When the reaction PH2(tBu) → PH2* + tBu* (PH2(tBu) = (tert-butyl)phosphine) on Ge(100)-(2×1):H with one H per dimer atom (in-plane cell area 1.28 nm²) is calculated with optB88-vdW//r2SCAN+rVV10 (remark: r2SCAN+rVV10 missed its lab check on barriers; a higher saddle may lie on the way; a lower path may exist), the Ea from the adsorbed state is 3.14 eV and the apparent activation energy relative to the separated reactants is 2.71 eV.
We ran optB88-vdW//r2SCAN+rVV10 on the reaction Cu(dmap)2 → C10H23CuN2O2* + H* (by C-H scission; Cu(dmap)2 = bis(1-dimethylamino-2-propoxo)copper) on bare Cu(111) (1.48 nm² cell) (remark: r2SCAN+rVV10 missed its lab check on barriers; a lower, reacted state exists) and found that its Ea from the adsorbed state is 1.00 eV.
When dicarbonyl(cyclopentadienyl)(ethyl)ruthenium adsorbed on a full inhibitor layer of acetylacetone (enol) (bound by Hacac → C5H7O2* + ½ H2; 3.4 per nm²) on clean TiN (100) facet (in-plane cell area 1.78 nm²) is calculated with optB88-vdW//r2SCAN+rVV10 (remark: not checked against measurements; its electronic state is in doubt), the E_ads of the molecule (negative = bound) is -0.66 eV.
When tetrakis(dimethylamido)hafnium adsorbed on a full inhibitor layer of octylphosphonic acid (bound by OctPO3H2 + OH* → PC8H18O3* + H2O; 4.1 per nm²), less one molecule per cell, on amorphous SiO2 with 4.1 OH per nm² (1.45 nm² cell) is calculated with transition-state theory on ωB97M-V//r2SCAN+rVV10 (remark: not checked against measurements; one patch of a glass that a learned potential made; the reference layer relaxed to a lower form; the slab has a lower form; with estimated vibrations), the Arrhenius activation energy of molecular desorption at 250 °C is 0.86 eV, the base-10 logarithm of the rate constant for desorption of the intact molecule in s⁻¹ at 150 °C is 8.8, the base-10 logarithm of the rate constant for desorption of the intact molecule in s⁻¹ at 250 °C is 10.8 and the base-10 logarithm of the rate constant for desorption of the intact molecule in s⁻¹ at 350 °C is 12.1.